{"formula": "amorphous In-Ga-Zn oxide (In:Ga:Zn = 2:3:1)", "case": "O atom (bonded to 2 In, 1 Ga and 1 Zn at 1.98 to 2.15 Å), defect-free, quenched sample 7", "xc": "LAK on r2SCAN geometries", "remark": "such values missed their lab check; a learned potential made the glass", "¹⁷O quadrupolar coupling constant C_Q [MHz]": -1.70}
{"formula": "near-interface O vacancy in SiO2/Si(001)", "case": "3.1 Å deep in the a-SiO2 layer measured from interface 2, bonded to 2 Si", "xc": "HSE", "remark": "one site in one model; the carrier is trapped on other atoms nearby; its rebonding leaves an atom further out short of a bond; the defect moves or rebonds away from this site; not converged with the cell's size; this method missed its lab check", "disproportionation energy U_eff for 2 D^q → D^(q+1) + D^(q−1), q = +1 [eV]": -0.78}
{"formula": "amorphous gallium zinc oxide with an atomic Ga:Zn ratio of 5:1", "case": "O atom (bonded to 3 Ga; 3.38 Å from the defect) at an O vacancy with one H 2.2 Å away (charge -1; as H on metal; the missing O was bonded to 2 Ga and 1 Zn; the metals nearest to the vacant site are Ga at 1.6 Å, Ga at 1.7 Å, Zn at 2.4 Å, Ga at 3.0 Å and Ga at 3.1 Å)", "xc": "r²SCAN", "remark": "such values missed their lab check; a learned potential made the glass; metals trap two of the electrons", "¹⁷O quadrupolar coupling constant C_Q [MHz]": 4.90, "η_Q": 0.76}
{"formula": "hydrogen interstitial near the heterointerface of an amorphous La2O3 film on amorphous HfO2", "case": "distance to interface 1 = 1.2 Å, in a-La2O3, CN(O) = 1 at q = +1, CN(La) = 3 at q = -1, E_F - E_VBM(a-La2O3) = 0, μ referenced to H2 molecules", "xc": "HSE", "remark": "one site in one model; not converged with the cell's size; not checked against measurements", "formation energy of the defect with charge q = -1 [eV]": 2.84}
{"formula": "β-Si3N4(0001) with surface densities of 6.0 nm⁻² for NH2 and 6.0 nm⁻² for NH", "case": "band of the bend of CH bonded to two C and Ru (the 5th highest in wavenumber of 7 such; one mode per cell) at the reacting site after the step Ru(chd)(CO)3 → Ru(chd)(CO)2* + CO (chd = 1,3-cyclohexadiene), A_cell = 1.5 nm²", "xc": "r2SCAN+rVV10", "remark": "such values missed their lab check in r2SCAN+rVV10; the product may have lower forms", "harm. freq. [1/cm]": 1006}
{"formula": "the gas-phase oxidative addition Ru(CO)4 + H2S → RuH(SH)(CO)4", "xc": "transition-state theory with Eckart tunneling on ωB97M-V//ωB97X-D3(BJ)", "remark": "this method missed its lab check on rates; overstated, as the saddle lies below the reactants; may be far slower at low pressure", "log10 of the reaction efficiency k/k_coll at 100 °C in the high-pressure limit": -0.5, "log10 of the reaction efficiency k/k_coll at 200 °C in the high-pressure limit": -1.1, "log10 of the reaction efficiency k/k_coll at 300 °C in the high-pressure limit": -1.6, "log10 of the reaction efficiency k/k_coll at 400 °C in the high-pressure limit": -2.0}
{"formula": "NiCl2 + SiH2Cl2 → NiHCl + SiHCl3 (gas-phase ligand exchange)", "xc": "ωB97M-V//ωB97X-D3(BJ)", "remark": "not checked against measurements", "Δ_rH(298 K) [kJ/mol]": 46.8, "reaction Gibbs free energy (T = 100 °C, p = 1 bar) [kJ/mol]": 42.2, "reaction Gibbs free energy (T = 200 °C, p = 1 bar) [kJ/mol]": 40.3, "reaction Gibbs free energy (T = 300 °C, p = 1 bar) [kJ/mol]": 38.3, "reaction Gibbs free energy (T = 400 °C, p = 1 bar) [kJ/mol]": 36.2}
{"formula": "alpha-cristobalite SiO2 (101) surface carrying 4.9 × 10¹⁴ single silanols/cm²", "case": "band of the bend of OH bonded to Si (the higher in wavenumber of 2 such; one mode per cell) at the reacting site after the step Al-O-H* + Hf(NMe2)4 → Al-O-Hf(NMe2)3* + HNMe2 (earlier: AlMe3 monomer binds at O-H and loses Me as CH4, then H2O replaces the grafted group's Me with OH, releasing CH4 (twice)), A_cell = 1.6 nm²", "xc": "r2SCAN+rVV10", "remark": "such values missed their lab check in r2SCAN+rVV10; the product may have lower forms", "harm. freq. [1/cm]": 1379, "vibrational wavenumber in the harmonic approximation with hydrogen exchanged for deuterium [1/cm]": 997}